DFT results

PW91 gives a sheet of GeBi2Te4 (remark: doubtful) an electron affinity (EA) of 4.18 eV.

GGA-PBEsol gives a sheet of SnSSe (remark: doubtful) an electron affinity (EA) of 5.27 eV.

GGA-PBEsol predicts that a nanosheet of tantalum iridium telluride (remark: doubtful: the k-points may have missed a band edge, or a crossing of bands) has an electron affinity (EA) of 4.23 eV.

HSE06@PBE predicts that a nanosheet of hafnium nitride bromide has an electron affinity (EA) of 3.82 eV.

HSE predicts that a nanosheet of Cl4 Hg1 Zn1 has an electron affinity (EA) of 4.60 eV.

GGA-PBE gives a nanosheet of Cl2 In1 Te2 Y1 (remark: doubtful) an electron affinity (EA) of 3.88 eV.

rSCAN gives a nanosheet of GST124 (both in-plane lattice constants changed by +2%) (remark: doubtful) an electron affinity (EA) of 4.54 eV.

GGA-PBE gives a sheet of Bi3SbSe6 (+2% uniaxial strain in its plane, at right angles to a shortest lattice vector, other dimensions held) an electron affinity (EA) of 4.90 eV.

GGA-PBE predicts that a sheet of Y2Se3 (on the lattice of Bi2Se3) has an electron affinity (EA) of 4.52 eV.

LDA predicts that a nanosheet of O2 Pb1 Sn1 (both in-plane lattice constants changed by +0.8%) has an electron affinity (EA) of 2.57 eV.

GGA-PBEsol gives a sheet of MnNiCl4 an electron affinity (EA) of 5.64 eV.

r²SCAN predicts that a sheet of Bi2Sb4Se3Te6 (+4% biaxial strain in its plane) has an electron affinity (EA) of 5.01 eV.

WC predicts that a nanosheet of germanium disulfide (uniaxial strain of -1.5% in the sheet plane, transverse to the shortest primitive vector) has an electron affinity (EA) of 4.06 eV.

GGA-PBEsol gives a nanosheet of Ga1 In1 Se2 (uniaxial strain ε_xx = +2%, x ∥ shortest lattice vector) (remark: doubtful) an electron affinity (EA) of 4.53 eV.

GGA-PBEsol predicts that a nanosheet of Mo1 S3 Se3 W2 (uniaxial strain of +2.4% in the sheet plane, transverse to the shortest primitive vector) (remark: doubtful) has an electron affinity (EA) of 3.78 eV.

GGA-PBE gives a nanosheet of Ge1 Rh1 Sn1 Te6 V1 (remark: doubtful) an electron affinity (EA) of 4.76 eV.

revPBE+SOC predicts that a nanosheet of molybdenum diselenide has an electron affinity (EA) of 3.84 eV.

PBE0@PBE gives a nanosheet of Ge2 Se1 Te1 (uniaxial strain of -1% in the sheet plane, transverse to the shortest primitive vector) an electron affinity (EA) of 3.10 eV.

HSE06@PBE gives a sheet of Sn3Se5S (remark: doubtful) an electron affinity (EA) of 4.95 eV.

LDA predicts that a sheet of MoTe2 has an electron affinity (EA) of 3.91 eV.

GGA-PBE predicts that a nanosheet of Bi1 Sb3 Te6 has an electron affinity (EA) of 4.24 eV.

GGA-PBEsol gives a nanosheet of Hf1 S4 Zr1 (both in-plane lattice constants changed by +1.5%) an electron affinity (EA) of 5.23 eV.

GGA-PBEsol gives a nanosheet of As1 Ni1 S3 an electron affinity (EA) of 4.90 eV.

GGA-PBEsol gives a sheet of InGaS2 (-2% biaxial strain in its plane) (remark: doubtful) an electron affinity (EA) of 3.82 eV.

LDA predicts that a nanosheet of arsenic triselenide (both in-plane lattice constants changed by +2.4%) has an electron affinity (EA) of 3.74 eV.

LDA predicts that a nanosheet of S1 Se1 Zr1 has an electron affinity (EA) of 5.45 eV.

GGA-PBE gives a sheet of ScTeCl (+2.4% uniaxial strain in its plane, at right angles to a shortest lattice vector) an electron affinity (EA) of 4.83 eV.

PW91 predicts that a nanosheet of Cl1 Ge2 N1 has an electron affinity (EA) of 4.08 eV.

optB86b-vdW gives a nanosheet of S8 Sn1 Zr3 an electron affinity (EA) of 6.58 eV.

LDA gives a sheet of BiGaSe2Te (remark: doubtful) an electron affinity (EA) of 5.53 eV.

GGA-PBE predicts that a sheet of SnSe2 has an electron affinity (EA) of 5.25 eV.

r2SCAN+rVV10 gives a nanosheet of Mo1 S5 Se1 W2 (remark: doubtful) an electron affinity (EA) of 4.24 eV.